Relaxed structures from a DFT study of these cases:
- an O vacancy with added 2 H near the interface of amorphous Al2O3 on ZnO(11-20)
- an O vacancy near the interface of amorphous Al2O3 on ZnO(11-20)

They can include metastable forms and reference structures, such as a clean host or a free molecule. Learned potentials proposed many of the starting structures, and made any amorphous part.

A periodic cell (Al50H2O138Zn64, charge +2), relaxed in r2SCAN:
254
Lattice="11.2082 0 0 0 10.4233 0 0 0 24.4161" pbc="T T T"
Zn 7.58 2.742 0.275
O 3.956 7.208 0.52
O 9.674 1.802 0.569
Zn 3.851 5.216 0.641
O 7.604 10.102 0.63
Zn 9.589 10.261 0.603
O 1.894 4.671 0.718
O 7.595 4.666 0.656
O 2.027 9.873 0.733
Zn 1.894 2.684 0.797
O 9.503 7.328 0.843
Zn 2.014 7.96 0.769
O 3.812 2.139 0.876
Zn 7.671 7.984 0.862
Zn 3.761 0.137 0.99
Zn 9.345 5.305 0.961
O 6.747 2.115 2.18
Zn 6.673 5.216 2.233
Zn 6.751 0.164 2.334
Zn 10.362 2.542 2.259
O 4.763 4.674 2.283
O 6.7 7.209 2.348
Zn 4.852 7.821 2.269
O 4.907 9.812 2.34
O 10.418 9.799 2.335
Zn 1.065 10.419 2.314
O 1.052 1.982 2.354
Zn 4.912 2.714 2.432
O 10.439 4.536 2.36
O 1.15 7.204 2.404
Zn 10.509 7.845 2.444
Zn 1.062 5.253 2.452
O 9.483 1.949 3.911
O 3.912 1.952 3.939
Zn 7.63 2.617 3.862
O 7.605 4.584 3.896
O 3.92 7.193 3.891
O 2.042 9.796 3.946
O 7.642 9.769 3.881
Zn 2.037 2.56 3.96
O 2.042 4.539 3.976
Zn 3.89 5.221 3.955
Zn 9.477 5.155 3.991
O 9.505 7.133 3.975
Zn 2.064 7.826 4.016
Zn 7.641 7.784 3.963
Zn 3.915 10.394 3.958
Zn 9.5 10.398 3.96
O 6.707 1.909 5.49
Zn 10.429 2.524 5.534
O 4.825 4.519 5.545
Zn 6.695 5.143 5.529
Zn 4.845 7.747 5.544
O 4.847 9.723 5.542
Zn 6.711 10.353 5.502
O 1.089 1.907 5.558
Zn 4.843 2.542 5.568
O 10.441 4.498 5.576
Zn 1.093 5.135 5.595
O 1.108 7.111 5.588
O 6.702 7.116 5.557
Zn 10.45 7.738 5.581
O 10.438 9.716 5.564
Zn 1.087 10.356 5.563
Zn 7.648 2.473 7.117
O 7.647 4.443 7.118
O 3.896 7.069 7.144
O 7.676 9.661 7.083
Zn 3.859 10.312 7.129
O 9.512 1.846 7.158
O 3.887 1.867 7.158
Zn 2.023 2.503 7.167
O 2.024 4.476 7.208
Zn 3.894 5.094 7.175
Zn 9.509 5.077 7.205
O 9.524 7.055 7.183
Zn 2.036 7.7 7.209
Zn 7.659 7.684 7.168
O 1.999 9.678 7.18
Zn 9.531 10.293 7.209
Zn 6.666 10.246 8.621
Zn 6.686 5.019 8.716
O 6.711 6.993 8.75
Zn 4.859 7.67 8.747
O 4.819 9.642 8.694
O 1.102 1.835 8.798
O 6.72 1.785 8.752
Zn 4.853 2.416 8.767
Zn 10.43 2.428 8.774
O 4.822 4.391 8.782
O 10.446 4.404 8.823
Zn 1.094 5.067 8.828
Zn 10.446 7.676 8.779
Zn 1.093 10.276 8.809
O 1.11 7.05 8.852
O 10.423 9.652 8.876
O 7.665 9.421 10.204
Zn 2.124 2.456 10.321
O 7.632 4.365 10.317
O 9.485 1.721 10.399
O 3.969 1.785 10.428
Zn 7.619 2.397 10.363
Zn 3.92 5.009 10.396
Zn 9.501 4.977 10.441
O 3.949 6.968 10.367
O 9.525 6.976 10.377
Zn 2.143 7.677 10.382
O 2.065 9.643 10.407
Zn 3.975 10.196 10.414
O 2.027 4.439 10.464
Zn 7.575 7.357 10.483
Zn 9.498 10.165 10.544
H 6.863 9.519 10.783
O 5.299 9.328 11.525
Zn 5.271 7.403 11.808
Zn 10.527 2.343 11.894
Zn 6.817 5.269 11.925
O 1.206 1.768 11.991
Zn 10.477 7.578 11.958
O 6.739 1.729 12.101
Zn 4.854 2.41 12.063
O 10.518 4.306 12.068
O 4.904 4.409 12.086
Zn 1.129 5.115 12.118
Zn 1.185 10.188 12.077
O 1.237 7.152 12.193
O 10.475 9.563 12.231
Zn 6.363 10.252 12.741
O 7.969 4.16 13.102
O 9.205 6.486 13.102
O 7.983 9.286 13.247
O 2.7 9.457 13.255
O 9.303 1.538 13.421
Al 2.039 2.509 13.402
Al 7.739 2.472 13.39
O 2.438 4.245 13.367
O 3.827 6.793 13.401
O 3.589 1.681 13.46
Al 4.04 5.004 13.546
Al 2.319 7.762 13.5
Al 9.648 4.806 13.617
Al 8.26 7.688 13.907
Al 9.564 10.019 13.897
Al 3.688 0.115 14.247
O 0.618 2.854 14.363
O 0.144 5.553 14.375
O 5.401 10.17 14.528
O 11.124 0.253 14.627
O 6.762 2.041 14.799
Al 10.404 1.964 14.847
H 4.661 7.339 14.843
O 9.745 8.291 14.841
O 4.912 4.287 14.916
O 1.306 8.119 15.038
O 9.536 3.691 15.079
Al 11.046 7.088 15.168
Al 1.277 4.341 15.309
O 7.459 7.195 15.369
O 8.555 0.072 15.542
Al 6.803 0.361 15.455
O 2.636 0.257 15.747
O 2.685 5.525 15.709
Al 1.026 9.839 15.711
O 4.786 7.37 15.821
Al 6.116 3.231 15.931
O 2.447 3.018 16.011
Al 3.744 4.173 16.315
O 6.919 4.778 16.428
Al 6.212 6.387 16.479
O 10.216 1.843 16.631
Al 8.731 7.58 16.623
O 10.262 6.667 16.702
Al 10.056 3.602 16.781
O 0.383 4.447 16.899
Al 3.36 6.734 16.856
Al 3.133 1.63 16.986
O 4.675 2.74 16.969
O 6.337 0.015 17.115
Al 9.515 0.204 17.113
O 0.002 9.777 17.209
O 7.249 2.536 17.311
O 4.617 5.491 17.471
O 1.78 6.906 17.738
O 8.848 8.933 17.744
O 7.216 7.058 17.817
Al 7.504 4.153 17.948
Al 5.059 9.425 17.895
Al 0.227 5.987 18.021
O 3.962 0.306 18.058
O 9.216 4.392 18.145
O 3.993 8.02 18.108
Al 7.041 1.182 18.372
O 2.058 1.66 18.474
O 8.715 0.768 18.676
O 2.844 4.227 18.826
Al 7.641 8.365 18.948
Al 11.188 9.074 18.874
Al 4.571 4.546 19.037
Al 1.336 3.159 19.128
O 10.725 7.362 19.141
Al 2.532 7.758 19.1
O 6.321 4.17 19.24
O 1.74 9.301 19.304
O 6.172 9.335 19.311
Al 2.79 0.311 19.374
O 10.899 2.475 19.439
O 0.436 4.83 19.423
Al 10 4.021 19.787
O 6.309 1.568 20.029
Al 9.731 1.321 20.13
O 10.477 10.018 20.181
O 8.65 2.85 20.283
O 2.349 6.752 20.454
O 8.181 7.843 20.512
Al 7.007 3.208 20.637
Al 5.729 -0.001 20.672
Al 2.409 4.899 20.667
Al 9.819 7.047 20.678
O 4.265 4.806 20.769
O 3.931 10.404 20.766
O 1.88 3.119 20.863
O 9.498 5.312 20.911
O 11.097 7.741 21.745
O 6.908 4.508 21.834
O 6.726 9.742 21.933
O 1.412 0.262 21.999
O 10.135 1.204 21.975
Al 10.921 9.969 21.965
Al 5.31 5.178 22.137
O 5.479 6.942 22.14
Al 1.651 7.182 22.127
Al 1.689 2.069 22.215
Al 7.138 7.866 22.172
O 1.836 5.362 22.312
Al 8.696 5.022 22.548
Al 3.132 10.19 22.458
O 2.956 8.354 22.564
O 3.312 1.652 22.785
O 8.546 6.886 22.766
O 8.796 3.342 23.047
Al 10.128 2.323 23.358
Al 4.607 7.991 23.444
O 0.676 2.867 23.464
O 4.638 4.24 23.5
O 10.22 9.281 23.458
O 6.155 1.637 23.631
O 10.32 5.373 23.588
Al 10.272 7.43 23.578
O 4.557 9.873 23.615
Al 4.589 2.467 23.714
Al 0.866 5.125 23.74
Al 6.399 10.223 23.688
O 0.905 7.035 23.895
O 6.416 8.287 23.855

A periodic cell (Al50H2O138Zn64, charge +2), relaxed in r2SCAN:
254
Lattice="11.2082 0 0 0 10.4233 0 0 0 24.4161" pbc="T T T"
Zn 7.54 2.712 0.262
O 3.931 7.178 0.519
O 9.682 1.765 0.574
Zn 3.825 5.181 0.623
O 7.575 10.08 0.606
Zn 9.566 10.228 0.594
O 1.872 4.624 0.749
O 7.561 4.63 0.665
Zn 1.877 2.638 0.807
O 9.478 7.292 0.85
Zn 1.984 7.923 0.782
Zn 7.649 7.963 0.848
O 1.997 9.83 0.777
O 3.791 2.098 0.858
Zn 3.737 0.092 0.964
Zn 9.313 5.267 0.95
O 6.731 2.097 2.176
Zn 6.646 5.21 2.229
Zn 6.733 0.144 2.315
Zn 10.35 2.528 2.254
O 4.738 4.657 2.277
Zn 4.828 7.811 2.258
O 4.885 9.801 2.34
O 10.391 9.78 2.337
Zn 1.04 10.401 2.341
O 1.039 1.965 2.382
Zn 4.892 2.695 2.408
O 10.417 4.523 2.362
O 1.127 7.185 2.434
O 6.681 7.204 2.35
Zn 10.486 7.826 2.442
Zn 1.042 5.234 2.465
Zn 7.621 2.623 3.843
O 3.908 1.958 3.942
O 9.476 1.957 3.92
O 7.59 4.593 3.895
Zn 3.877 5.225 3.944
O 3.909 7.199 3.901
O 7.621 9.783 3.891
Zn 2.031 2.563 3.975
O 2.03 4.542 3.995
Zn 9.462 5.164 3.982
O 9.487 7.144 3.996
Zn 2.05 7.831 4.028
Zn 7.623 7.798 3.957
O 2.035 9.8 3.972
Zn 3.909 10.398 3.962
Zn 9.484 10.404 3.953
O 6.71 1.942 5.488
Zn 10.437 2.549 5.524
O 4.82 4.549 5.546
Zn 6.689 5.175 5.519
Zn 4.833 7.776 5.542
Zn 6.707 10.387 5.518
O 1.097 1.934 5.597
Zn 4.845 2.571 5.555
O 10.438 4.525 5.571
Zn 1.09 5.16 5.605
O 1.1 7.138 5.62
O 6.693 7.149 5.57
Zn 10.442 7.766 5.588
O 10.439 9.744 5.56
O 4.844 9.751 5.566
Zn 1.093 10.382 5.583
Zn 7.659 2.52 7.099
O 7.643 4.496 7.119
O 7.657 9.729 7.123
O 3.912 1.913 7.167
O 9.528 1.899 7.169
Zn 2.047 2.542 7.199
O 2.032 4.519 7.221
Zn 3.895 5.147 7.164
Zn 9.503 5.127 7.181
O 3.888 7.124 7.165
O 9.512 7.104 7.207
Zn 2.021 7.751 7.234
Zn 7.654 7.755 7.161
O 2.035 9.727 7.199
Zn 9.521 10.344 7.185
Zn 3.9 10.358 7.167
O 6.748 1.863 8.746
Zn 6.695 5.125 8.697
Zn 4.856 7.732 8.749
Zn 6.725 10.305 8.736
Zn 4.885 2.512 8.752
Zn 10.482 2.499 8.757
O 4.832 4.492 8.793
O 10.457 4.479 8.802
Zn 1.111 5.122 8.833
O 6.716 7.094 8.769
Zn 10.419 7.717 8.809
O 4.852 9.707 8.781
O 10.454 9.693 8.821
Zn 1.105 10.35 8.801
O 1.144 1.907 8.857
O 1.093 7.106 8.89
Zn 7.712 2.508 10.301
O 7.639 4.473 10.303
O 7.692 9.581 10.314
O 9.578 1.844 10.417
O 3.983 1.873 10.385
Zn 2.127 2.514 10.443
Zn 9.525 5.027 10.405
Zn 3.893 5.122 10.379
O 3.958 7.099 10.405
Zn 2.121 7.746 10.421
O 2.032 9.707 10.412
Zn 3.912 10.307 10.379
Zn 9.525 10.282 10.437
O 2.026 4.507 10.479
O 9.482 7.043 10.466
Zn 7.502 7.595 10.494
Zn 6.698 5.216 11.881
Zn 5.151 7.546 11.936
Zn 10.573 7.742 11.895
Zn 6.809 10.204 11.912
O 6.787 1.8 11.968
Zn 10.647 2.383 11.956
Zn 4.884 2.474 12.011
O 4.938 9.675 12
O 10.475 4.368 12.076
O 4.859 4.476 12.068
O 10.452 9.679 12.142
Zn 1.169 10.292 12.103
O 1.322 1.83 12.154
Zn 1.13 5.084 12.151
O 1.209 7.145 12.218
H 8.481 6.295 12.302
O 7.937 4.155 13.105
O 9.007 6.482 13.101
O 2.588 9.436 13.21
Al 7.715 2.446 13.349
O 7.913 9.375 13.315
O 3.756 1.621 13.395
O 9.291 1.555 13.406
O 2.421 4.256 13.439
O 3.798 6.825 13.368
Al 2.289 7.758 13.545
Al 4.071 10.318 13.465
Al 4.013 5.06 13.562
Al 9.637 4.74 13.668
Al 2.183 2.434 13.778
Al 9.604 10.055 13.824
Al 8.247 7.824 14.043
O 0.535 2.925 14.339
O 0.05 5.605 14.352
O 9.892 8.292 14.528
O 11.123 0.275 14.575
O 6.689 1.926 14.716
O 5.37 9.85 14.656
Al 10.392 1.952 14.847
O 4.926 4.289 14.867
O 9.469 3.677 15.115
O 1.334 8.123 15.078
H 5.196 8.981 15.128
Al 1.274 4.418 15.226
Al 11.068 7.148 15.179
Al 6.864 0.253 15.381
O 8.615 0.013 15.525
O 7.543 7.247 15.509
O 2.477 0.38 15.694
O 2.511 3.014 15.72
O 2.729 5.602 15.725
Al 1.028 9.88 15.687
Al 6.101 3.186 15.879
Al 3.751 4.193 16.26
O 4.962 7.785 16.28
O 6.88 4.785 16.395
O 10.228 1.819 16.624
Al 6.184 6.428 16.58
O 10.279 6.678 16.68
Al 10.084 3.571 16.782
O 0.407 4.447 16.836
Al 3.156 1.535 16.855
O 4.63 2.732 16.915
Al 8.698 7.386 16.889
Al 3.406 6.81 16.968
O 6.363 10.37 17.037
Al 9.511 0.174 17.101
O 7.218 2.506 17.245
O 11.154 9.727 17.176
O 4.631 5.488 17.438
Al 5.031 9.168 17.695
O 1.75 6.9 17.751
O 8.834 8.863 17.816
O 3.951 0.118 17.88
Al 7.48 4.123 17.898
Al 0.249 5.944 18.012
O 7.295 6.879 17.973
O 9.202 4.351 18.118
Al 7 1.11 18.281
O 2.147 1.649 18.41
O 3.931 7.907 18.426
O 8.692 0.751 18.631
O 2.828 4.213 18.797
Al 11.109 9.037 18.85
Al 4.551 4.531 19.015
Al 7.613 8.326 19.021
Al 1.355 3.096 19.117
O 10.689 7.303 19.137
Al 2.822 0.207 19.221
O 6.294 4.115 19.198
Al 2.406 7.714 19.192
O 6.139 9.262 19.215
O 1.649 9.287 19.303
O 10.901 2.407 19.415
O 0.405 4.759 19.378
Al 9.987 3.963 19.765
O 6.285 1.5 19.956
Al 9.703 1.275 20.107
O 10.406 9.96 20.189
O 8.637 2.801 20.267
O 2.2 6.668 20.499
Al 6.977 3.138 20.581
O 8.173 7.804 20.569
Al 5.683 10.341 20.569
Al 2.392 4.85 20.7
Al 9.805 6.984 20.682
O 3.888 10.358 20.69
O 4.243 4.782 20.751
O 1.858 3.084 20.857
O 9.482 5.251 20.905
O 6.879 4.429 21.797
O 11.053 7.657 21.775
O 6.65 9.687 21.884
O 1.372 0.216 22.032
O 10.118 1.183 21.966
Al 10.882 9.943 21.967
Al 5.294 5.122 22.124
Al 1.664 2.021 22.206
O 5.458 6.882 22.155
Al 1.608 7.112 22.175
Al 7.108 7.812 22.182
O 1.858 5.29 22.373
Al 3.111 10.145 22.391
Al 8.661 4.961 22.534
O 2.925 8.304 22.543
O 3.298 1.609 22.747
O 8.492 6.805 22.799
O 8.762 3.293 23.063
Al 10.111 2.289 23.359
Al 4.572 7.952 23.43
O 10.174 9.235 23.449
O 0.663 2.837 23.464
O 4.619 4.195 23.492
O 6.128 1.599 23.62
O 10.299 5.316 23.59
Al 10.238 7.375 23.578
O 4.515 9.835 23.589
Al 6.362 10.189 23.648
Al 4.561 2.421 23.69
Al 0.842 5.048 23.764
O 6.386 8.267 23.846
O 0.874 6.98 23.924

A periodic cell (Al50H2O138Zn64, charge +2), relaxed in r2SCAN:
254
Lattice="11.2082 0 0 0 10.4233 0 0 0 24.4161" pbc="T T T"
Zn 7.528 2.699 0.258
O 3.916 7.168 0.521
O 9.662 1.757 0.569
Zn 3.808 5.171 0.625
O 7.555 10.072 0.608
Zn 9.547 10.221 0.592
O 1.854 4.617 0.747
O 7.551 4.62 0.66
Zn 1.859 2.628 0.801
Zn 1.969 7.914 0.778
Zn 7.632 7.958 0.846
O 1.981 9.82 0.783
O 3.774 2.088 0.861
O 9.462 7.289 0.85
Zn 3.722 0.083 0.963
Zn 9.299 5.263 0.955
O 6.721 2.088 2.184
Zn 10.335 2.521 2.248
Zn 6.636 5.201 2.224
Zn 6.722 0.134 2.323
O 4.729 4.649 2.276
Zn 4.816 7.802 2.254
O 4.875 9.792 2.339
O 10.374 9.775 2.336
Zn 1.025 10.396 2.342
O 1.025 1.96 2.382
Zn 4.881 2.686 2.404
O 10.405 4.516 2.364
O 1.113 7.178 2.435
O 6.67 7.196 2.352
Zn 10.475 7.821 2.439
Zn 1.03 5.227 2.464
O 3.9 1.952 3.943
O 9.468 1.953 3.921
Zn 7.61 2.615 3.85
O 7.582 4.585 3.892
Zn 3.869 5.218 3.942
O 3.899 7.192 3.898
O 7.608 9.78 3.911
Zn 2.023 2.558 3.97
O 2.022 4.537 3.993
Zn 9.453 5.16 3.983
O 9.478 7.14 3.997
Zn 2.041 7.826 4.024
Zn 7.614 7.795 3.954
O 2.026 9.796 3.972
Zn 3.902 10.392 3.957
Zn 9.472 10.401 3.953
O 6.708 1.935 5.505
Zn 10.432 2.55 5.52
O 4.817 4.545 5.542
Zn 6.686 5.17 5.517
Zn 4.827 7.77 5.534
O 1.093 1.932 5.597
Zn 4.843 2.567 5.55
O 10.434 4.525 5.571
Zn 1.087 5.159 5.604
O 1.094 7.137 5.621
O 6.689 7.146 5.573
Zn 10.437 7.763 5.585
O 4.841 9.744 5.558
O 10.429 9.742 5.564
Zn 1.086 10.38 5.582
Zn 6.704 10.38 5.551
Zn 7.653 2.51 7.118
O 7.644 4.488 7.114
O 3.914 1.91 7.167
O 9.528 1.904 7.171
Zn 2.049 2.541 7.195
O 2.032 4.518 7.218
Zn 3.896 5.142 7.161
Zn 9.503 5.126 7.182
O 3.881 7.119 7.156
O 9.509 7.104 7.208
Zn 2.016 7.751 7.234
Zn 7.656 7.76 7.154
O 2.031 9.728 7.199
O 7.647 9.733 7.18
Zn 3.901 10.357 7.153
Zn 9.511 10.353 7.179
Zn 4.906 2.504 8.743
Zn 6.703 5.132 8.687
Zn 4.85 7.734 8.735
O 6.765 1.836 8.779
Zn 10.485 2.519 8.751
O 4.85 4.484 8.78
O 10.461 4.494 8.807
Zn 1.118 5.13 8.832
O 6.719 7.108 8.766
Zn 10.409 7.717 8.812
O 4.87 9.707 8.756
O 10.424 9.697 8.826
Zn 6.751 10.274 8.832
Zn 1.078 10.353 8.787
O 1.141 1.908 8.852
O 1.085 7.113 8.892
Zn 7.717 2.53 10.319
O 7.66 4.487 10.285
Zn 3.864 10.33 10.303
O 3.995 1.89 10.378
O 9.583 1.865 10.417
Zn 2.133 2.521 10.431
Zn 9.544 5.046 10.421
Zn 3.916 5.105 10.372
O 3.954 7.072 10.373
Zn 2.136 7.744 10.415
O 2.004 9.701 10.39
Zn 9.532 10.318 10.435
O 2.045 4.51 10.467
O 9.483 7.069 10.485
Zn 7.456 7.535 10.514
O 7.671 9.591 10.529
Zn 10.669 2.404 11.94
Zn 6.728 5.244 11.868
Zn 5.114 7.561 11.917
Zn 10.645 7.735 11.875
O 4.816 9.608 11.868
O 6.796 1.872 12.01
Zn 4.868 2.51 12.026
O 1.33 1.845 12.141
O 10.532 4.391 12.072
O 4.896 4.499 12.072
H 8.259 9.033 12.129
O 10.511 9.685 12.136
Zn 1.238 10.306 12.111
Zn 6.567 10.35 12.051
Zn 1.19 5.095 12.157
O 1.257 7.155 12.237
H 8.492 6.302 12.375
O 8.011 4.201 13.071
O 9.08 6.491 13.132
O 8.111 9.195 13.089
O 2.615 9.459 13.254
O 3.747 1.618 13.364
O 9.324 1.551 13.4
Al 7.767 2.509 13.379
O 2.467 4.255 13.428
O 3.824 6.825 13.36
Al 4.144 10.313 13.457
Al 4.048 5.07 13.574
Al 2.339 7.778 13.572
Al 9.708 4.757 13.671
Al 2.207 2.449 13.763
Al 9.725 10.057 13.824
Al 8.37 7.775 14.155
O 5.698 10.074 14.223
O 0.565 2.94 14.339
O 0.102 5.606 14.382
O 9.999 8.302 14.547
O 11.186 0.303 14.591
Al 10.421 1.974 14.835
O 6.81 2.063 14.784
O 4.949 4.321 14.896
O 9.502 3.691 15.109
O 1.401 8.125 15.118
Al 11.147 7.143 15.224
Al 6.827 0.332 15.335
Al 1.292 4.405 15.269
O 8.578 10.325 15.399
O 7.608 7.217 15.568
O 2.523 0.371 15.73
O 2.534 3.014 15.726
O 2.727 5.6 15.747
Al 1.073 9.883 15.711
Al 6.129 3.234 15.93
Al 3.763 4.204 16.277
O 4.977 7.748 16.33
O 6.898 4.812 16.444
O 10.142 1.782 16.586
Al 6.188 6.443 16.62
O 10.319 6.649 16.694
Al 10.056 3.541 16.802
Al 3.185 1.543 16.875
O 4.645 2.75 16.938
O 0.406 4.388 16.878
Al 9.46 0.115 17.048
Al 3.428 6.818 16.989
Al 8.731 7.302 16.971
O 6.341 10.42 16.982
O 11.136 9.713 17.156
O 7.222 2.544 17.312
O 4.62 5.474 17.479
Al 5.028 9.173 17.62
O 1.752 6.877 17.769
O 8.824 8.841 17.794
O 3.981 0.142 17.9
Al 7.474 4.158 17.962
Al 0.262 5.915 18.04
O 7.313 6.845 18.033
O 9.208 4.378 18.133
Al 6.971 1.108 18.28
O 2.138 1.631 18.408
O 3.911 7.95 18.435
O 8.667 0.717 18.602
O 2.806 4.19 18.804
Al 11.092 9.031 18.837
Al 4.527 4.511 19.038
Al 7.606 8.34 19.025
Al 1.342 3.072 19.107
O 10.66 7.293 19.135
Al 2.821 0.189 19.215
O 6.274 4.125 19.244
Al 2.398 7.716 19.2
O 6.147 9.295 19.168
O 1.627 9.285 19.293
O 10.873 2.406 19.363
O 0.41 4.756 19.427
Al 9.979 3.96 19.778
O 6.271 1.495 19.968
Al 9.684 1.264 20.071
O 10.387 9.953 20.175
O 8.623 2.793 20.253
O 2.184 6.668 20.504
Al 6.963 3.122 20.602
O 8.161 7.818 20.576
Al 5.663 10.33 20.551
Al 2.338 4.837 20.688
Al 9.782 6.979 20.688
O 3.871 10.339 20.693
O 4.198 4.768 20.768
O 1.821 3.056 20.854
O 9.455 5.246 20.91
O 6.857 4.415 21.819
O 11.033 7.654 21.776
O 10.113 1.183 21.944
O 6.617 9.673 21.876
O 1.355 0.196 22.036
Al 10.862 9.937 21.957
Al 5.266 5.109 22.125
Al 1.643 2.001 22.207
O 5.441 6.871 22.157
Al 1.588 7.103 22.174
Al 7.087 7.806 22.181
O 1.814 5.278 22.365
Al 3.095 10.131 22.391
Al 8.636 4.953 22.543
O 2.907 8.29 22.551
O 3.278 1.595 22.749
O 8.473 6.8 22.799
O 8.746 3.278 23.053
Al 10.096 2.276 23.35
Al 4.555 7.941 23.43
O 10.149 9.234 23.442
O 0.647 2.819 23.469
O 4.596 4.184 23.499
O 6.111 1.59 23.622
O 10.275 5.306 23.595
Al 10.218 7.373 23.576
O 4.496 9.824 23.593
Al 6.341 10.18 23.645
Al 4.541 2.41 23.69
Al 0.817 5.042 23.766
O 6.369 8.259 23.846
O 0.852 6.973 23.925
